| formula | system | method | ΔQ (-1/-2) [amu^½ Å] | largest atom displacement on changing charge state, -1/-2 [angstrom] |
|---|---|---|---|---|
| 4H-SiC | Hg_Si defect, at the h site of Si, total magnetic moment 1 μ_B for q = -1 and 0 μ_B for q = -2 | HISS | 1.18 | 0.07 |